C5 Ge6 Si1 [Cm] | vdW-DF-cx | density of states within about 0.4 eV of the Fermi level: 0.199 states/eV per atom
Cd1 S1 Te4 [Pmn2_1] | PBEsol+D3 | density of states within about 0.4 eV of the Fermi level: 0.538 states/eV per atom
Mn3 Na2 O8 V1 [R-3m] | DFT-LDA | density of states within about 0.4 eV of the Fermi level: 0.548 states/eV per atom | spin polarisation near the Fermi level: -5.08 % | largest spin moment on one atom: 2.619 μB
LiTlTaP3 [Ama2] | DFT (PBEsol) | density of states within about 0.4 eV of the Fermi level: 0.302 states/eV per atom
Ta5NbC6 [Cmmm] | DFT (PBE) | density of states within about 0.4 eV of the Fermi level: 0.310 states/eV per atom
Nb1 Re1 Se8 W2 [P3m1] | DFT-LDA | density of states within about 0.4 eV of the Fermi level: 0.393 states/eV per atom | spin polarisation near the Fermi level: 6.00 % | largest spin moment on one atom: 0.268 μB
HfZr2NbSe8 [R3m], at 4 GPa | DFT (PBEsol) | density of states within about 0.4 eV of the Fermi level: 0.423 states/eV per atom
Sn2Si4C5Ge [Pm], +2.4% uniaxial strain along [100], other dimensions held | vdW-DF-cx | density of states within about 0.4 eV of the Fermi level: 0.101 states/eV per atom
WHfIr2O8 [Pmmm] | DFT (PBEsol) | density of states within about 0.4 eV of the Fermi level: 0.411 states/eV per atom
B12 Th1 [Fm-3m], +2.4% isotropic strain within the (111) plane | r2SCAN meta-GGA | density of states within about 0.4 eV of the Fermi level: 0.129 states/eV per atom | energy relative to the unstrained cell: 17.81 meV/atom | mean in-plane stress, positive in tension: 13.41 GPa
Mo1 Re1 S3 Se1 [Pmm2], +1.6% strain along the [010] axis, no transverse cell relaxation | optB88-vdW | density of states within about 0.4 eV of the Fermi level: 0.444 states/eV per atom
As6 B5 Sc1 [Amm2] | rev-vdW-DF2 | density of states within about 0.4 eV of the Fermi level: 0.360 states/eV per atom
FeSO4 [Cmcm], on the lattice of FeSeO4 | r2SCAN meta-GGA (remark: doubtful) | density of states within about 0.4 eV of the Fermi level: 0.157 states/eV per atom | spin polarisation near the Fermi level: 50.80 %
S4 Te4 V3 W1 [P3m1] | rVV10 | density of states within about 0.4 eV of the Fermi level: 0.547 states/eV per atom | spin polarisation near the Fermi level: -24.86 % | largest spin moment on one atom: 0.809 μB
Mn1 Nb4 S8 [P6_3/mmc] | DFT (PBE) (remark: not the ground state) | density of states within about 0.4 eV of the Fermi level: 0.388 states/eV per atom | spin polarisation near the Fermi level: 26.26 % | largest spin moment on one atom: 3.169 μB; vs lab value: Mn0.25NbS2 (alloy): ordered moment = 3.4 μB (for Mn, 4.2 K)
Ba3 O8 W2 [R-3m] | DFT-LDA (remark: doubtful) | density of states within about 0.4 eV of the Fermi level: 0.590 states/eV per atom
ordered NiSi0.25Ge0.75 [Pmn2_1], +1% [001] uniaxial strain | DFT (PBEsol) | density of states within about 0.4 eV of the Fermi level: 0.293 states/eV per atom
Hf2TiNbO8 [P2/m], on the lattice of Hf2TiVO8 | DFT (PBE) (remark: doubtful) | density of states within about 0.4 eV of the Fermi level: 0.310 states/eV per atom | spin polarisation near the Fermi level: 27.38 %
pyrochlore Cd2Os2O7 | DFT (PBEsol) | density of states within about 0.4 eV of the Fermi level: 0.557 states/eV per atom
Ge3 Pt7 Si5 Ti1 [Pm] | MS2 | density of states within about 0.4 eV of the Fermi level: 0.384 states/eV per atom
La2 O9 Sn3 Sr1 [P-3m1] | DFT (PBE) | density of states within about 0.4 eV of the Fermi level: 0.401 states/eV per atom
Hf1 Nb1 O4 [R-3m] | DFT (PBEsol) | density of states within about 0.4 eV of the Fermi level: 0.242 states/eV per atom
C1 Mo4 N3 Zr8 [P-3m1], P = 8 GPa | DFT (PBEsol) | density of states within about 0.4 eV of the Fermi level: 0.895 states/eV per atom
C8 Ta7 Zr1 [I4/mmm], +2.4% (001) biaxial strain, out-of-plane dimension fixed | DFT (PBEsol) | density of states within about 0.4 eV of the Fermi level: 0.308 states/eV per atom | energy relative to the unstrained cell: 31.54 meV/atom | mean in-plane stress, positive in tension: 17.81 GPa
tetragonal W5Si3 | MS2 | density of states within about 0.4 eV of the Fermi level: 0.549 states/eV per atom
Nb3 Se4 Te4 V1 [P3m1], +1% isotropic strain within the (10-10) plane | PBE+D3(BJ) (remark: doubtful) | density of states within about 0.4 eV of the Fermi level: 0.716 states/eV per atom | spin polarisation near the Fermi level: -3.48 %
Al6 C10 Hf3 V3 [P-3m1] | DFT (PBE) | density of states within about 0.4 eV of the Fermi level: 0.225 states/eV per atom
I1 P1 Sb2 [P3m1] | optB86b-vdW | density of states within about 0.4 eV of the Fermi level: 0.437 states/eV per atom
Ti6AlSiC4 [P-6m2], -2% uniaxial strain along [11-20] | DFT (PBE) | density of states within about 0.4 eV of the Fermi level: 0.326 states/eV per atom | energy relative to the unstrained cell: 5.324 meV/atom | uniaxial stress, positive in tension: -6.774 GPa
Mo2 Nb1 Se8 W1 [Pmm2], -0.8% isotropic strain within the (010) plane | PBE+D3(BJ) (remark: doubtful) | density of states within about 0.4 eV of the Fermi level: 0.268 states/eV per atom
C1 Hf4 N2 [Cmme] | revTPSS | density of states within about 0.4 eV of the Fermi level: 0.468 states/eV per atom
ordered W0.25Mo0.75STe [Pm], +1% isotropic strain within the (001) plane | PBE+D3(BJ) | density of states within about 0.4 eV of the Fermi level: 0.357 states/eV per atom | energy relative to the unstrained cell: 2.415 meV/atom | mean in-plane stress, positive in tension: 1.889 GPa